Simulation summary

NdTbS3 (Pnma)
functional: r2SCAN
energy of formation: -2.41 eV per atom

BaPdSn (P21/c)
functional: r²SCAN, from the Fermi surface
mean plasma frequency: 1.99 eV

Gd3InO6 (R-3)
functional: r2SCAN
energy of formation: -3.26 eV per atom

chalcopyrite cadmium tin phosphide, temperature: 300, mass of: P, mass: 74.9
functional: Boltzmann equation in r²SCAN+rVV10, with P's mass set to 74.9
share of the lattice thermal conductivity that is tunnelling between modes at 300 K by the Boltzmann equation in r2SCAN, with one element's mass changed: 1.04 %
share of the heat-carrying phonons' scattering that is by four-phonon collisions at 300 K by the Boltzmann equation in r2SCAN, with one element's mass changed: 14.6 %
free path beyond which half of the heat is carried at 300 K by the Boltzmann equation in r2SCAN, with one element's mass changed: 289.3 nm
lattice thermal conductivity along a at 300 K by the Boltzmann equation in r2SCAN, with one element's mass changed: 12.16 W/(m K)
lattice thermal conductivity along b at 300 K by the Boltzmann equation in r2SCAN, with one element's mass changed: 12.16 W/(m K)
lattice thermal conductivity along c at 300 K by the Boltzmann equation in r2SCAN, with one element's mass changed: 12.45 W/(m K)

SrGeTeO6 (P312)
functional: r²SCAN with independent particles and HSE06's gap, where absorption reaches 1 per μm
remark: by direct transitions alone, 0.40 eV above the indirect gap
photon energy at which absorption reaches 1 per μm: 5.65 eV

HfTa3C4 (Pm-3m)
functional: Eliashberg theory (on r²SCAN's linear response, with PBEsol's spin-orbit correction)
coherence length without defects in r2SCAN, with any correction for spin-orbit coupling: 77 nm
product of λ and the phonons' mean square energy in r2SCAN, with any correction for spin-orbit coupling: 1200 meV²
logarithmic mean energy of the phonons that couple in r2SCAN, with any correction for spin-orbit coupling: 20.3 meV

MgNiP (Pnma)
functional: r2SCAN
density: 4.71 g/cm³
energy above competing phases: 21 meV/atom
cohesive energy: 3.90 eV/atom
states at Fermi level: 0.43 per eV per atom

Sc2TiO5 (Cmc21)
functional: r²SCANh
static permittivity: 17.6

epsilon-Ag3Sn
functional: linear response in r²SCAN
electron-phonon coupling λ: 0.35

cubic antiperovskite Ca3SbN, temperature: 600, bands: hse06, carriers: holes, doping: 19
functional: AMSET without the carriers' screening of phonons (r²SCAN's bands fitted to HSE06's, without spin-orbit coupling)
Seebeck coefficient with 10¹⁹ holes per cm³ at 600 K by AMSET: 309 μV/K
peak power factor with holes at 600 K by AMSET: 8.8 μW/(cm K²)
peak power factor with holes at 600 K by AMSET along the best axis: 8.8 μW/(cm K²)
ratio of the best axis's peak power factor with holes at 600 K by AMSET to the worst axis's at that doping: 1.0
peak figure of merit with holes at 600 K for an assumed lattice: 0.39

titanium(III) oxyfluoride (P42/m)
functional: r2SCAN
bulk modulus: 143 GPa

Cu2Ga2Te3S (Fmm2)
functional: an independent-particle absorption spectrum (r²SCAN, shifted to HSE06's gap)
computed height of the onset of absorption above the band gap: 0.36 eV
birefringence at 589 nm: 0.650
refractive index at 589 nm: 3.42

ScV2O6 (Cm)
functional: r²SCAN+U
largest atomic moment: 0.70 μB
magnetisation: 0.12 T
lead of parallel spins over the best other order: 2 meV per magnetic atom

Y4CuTe3 (Cmmm)
functional: Boltzmann equation in the hybrid HSE06
remark: without scattering by electrons; metallic, and in good metals electrons carry most of the heat; the lattice part leaves out scattering by electrons, so may be too high
ratio of the best direction's lattice thermal conductivity to the worst's at 300 K by the Boltzmann equation in HSE06: 1.29
lattice thermal conductivity in HSE06 at 300 K in the worst direction: 6.43 W/(m K)
mean lattice thermal conductivity at 300 K by the Boltzmann equation in HSE06: 7.44 W/(m K)

Ni3Zn4 (P63/m)
functional: r2SCAN
density: 8.69 g/cm³
energy above competing phases: 67 meV/atom
cohesive energy: 3.01 eV/atom
states at Fermi level: 0.48 per eV per atom

spinel Y2CdTe4
functional: r2SCAN
bulk modulus: 44 GPa